Computed values

We ran r²SCAN on Mg3Ni2Si4 [C2/m, #12] and found that its average atomic basin volume of magnesium from Bader analysis is 6.0 Å^3, its average atomic basin volume of nickel from Bader analysis is 16.5 Å^3 and its average atomic basin volume of silicon from Bader analysis is 22.0 Å^3. When ordered Cr2In0.5Al0.5C [P-6m2, #187] is calculated with r²SCAN, the average atomic basin volume of chromium from Bader analysis is 10.7 Å^3, the average atomic basin volume of indium from Bader analysis is 21.3 Å^3, the average atomic basin volume of aluminum from Bader analysis is 16.5 Å^3 and the average atomic basin volume of carbon from Bader analysis is 10.4 Å^3. We ran r2SCAN+U+rVV10 on Cl5CuHgTl [C2/c, #15] and found that its average atomic basin volume of thallium from Bader analysis is 30.4 Å^3, its average atomic basin volume of copper from Bader analysis is 13.6 Å^3, its average atomic basin volume of mercury from Bader analysis is 20.3 Å^3 and its average atomic basin volume of chlorine from Bader analysis is 29.5 Å^3. We ran r²SCAN on RaHgF5 [Immm] and found that its average atomic basin volume of radium from Bader analysis is 30.6 Å^3, its average atomic basin volume of mercury from Bader analysis is 16.1 Å^3 and its average atomic basin volume of fluorine from Bader analysis is 17.5 Å^3. We ran r²SCAN on SrGa2Sn2 [I4/mmm] and found that its average atomic basin volume of strontium from Bader analysis is 21.3 Å^3, its average atomic basin volume of gallium from Bader analysis is 22.9 Å^3 and its average atomic basin volume of tin from Bader analysis is 31.3 Å^3. When Au2CuAl [Cm] is calculated with r²SCAN, the average atomic basin volume of gold from Bader analysis is 20.9 Å^3, the average atomic basin volume of copper from Bader analysis is 12.3 Å^3 and the average atomic basin volume of aluminum from Bader analysis is 6.7 Å^3. We ran r²SCAN on Ba2MoO5 [Pna2_1, #33] and found that its average atomic basin volume of barium from Bader analysis is 22.9 Å^3, its average atomic basin volume of molybdenum from Bader analysis is 8.7 Å^3 and its average atomic basin volume of oxygen from Bader analysis is 13.8 Å^3. When Sr4PdPt [I41/amd] is calculated with r²SCAN, the average atomic basin volume of strontium from Bader analysis is 24.3 Å^3, the average atomic basin volume of palladium from Bader analysis is 52.1 Å^3 and the average atomic basin volume of platinum from Bader analysis is 53.6 Å^3. We ran r²SCAN on Ga2LaYZn2 [P3m1, #156] and found that its average atomic basin volume of lanthanum from Bader analysis is 23.9 Å^3, its average atomic basin volume of yttrium from Bader analysis is 16.2 Å^3, its average atomic basin volume of zinc from Bader analysis is 20.3 Å^3 and its average atomic basin volume of gallium from Bader analysis is 24.4 Å^3. We ran r2SCAN+U+rVV10 on Cl6GeMnTl [P312, #149] and found that its average atomic basin volume of thallium from Bader analysis is 32.6 Å^3, its average atomic basin volume of manganese from Bader analysis is 11.2 Å^3, its average atomic basin volume of germanium from Bader analysis is 12.2 Å^3 and its average atomic basin volume of chlorine from Bader analysis is 31.1 Å^3. We ran r2SCAN+U on CeFe3(BO3)4 [R32] and found that its average atomic basin volume of cerium from Bader analysis is 17.3 Å^3, its average atomic basin volume of iron from Bader analysis is 7.6 Å^3, its average atomic basin volume of boron from Bader analysis is 1.5 Å^3 and its average atomic basin volume of oxygen from Bader analysis is 13.3 Å^3. When cesium bismuth bromide perovskite is calculated with r2SCAN+rVV10, the average atomic basin volume of cesium from Bader analysis is 40.9 Å^3, the average atomic basin volume of bismuth from Bader analysis is 21.5 Å^3 and the average atomic basin volume of bromine from Bader analysis is 40.3 Å^3. We ran r²SCAN on Y6GaAl2 [Immm] and found that its average atomic basin volume of yttrium from Bader analysis is 23.0 Å^3, its average atomic basin volume of gallium from Bader analysis is 42.8 Å^3 and its average atomic basin volume of aluminum from Bader analysis is 34.0 Å^3. We ran r²SCAN on MgRu2Sb [Fm-3m, #225] and found that its average atomic basin volume of magnesium from Bader analysis is 4.9 Å^3, its average atomic basin volume of ruthenium from Bader analysis is 19.3 Å^3 and its average atomic basin volume of antimony from Bader analysis is 17.6 Å^3. When InLa14Y [P4/mmm, #123] is calculated with r²SCAN, the average atomic basin volume of lanthanum from Bader analysis is 35.5 Å^3, the average atomic basin volume of yttrium from Bader analysis is 30.5 Å^3 and the average atomic basin volume of indium from Bader analysis is 41.2 Å^3. We ran r2SCAN+U on CuO2Pt [Pmna, #53] and found that its average atomic basin volume of copper from Bader analysis is 10.0 Å^3, its average atomic basin volume of platinum from Bader analysis is 17.6 Å^3 and its average atomic basin volume of oxygen from Bader analysis is 9.8 Å^3.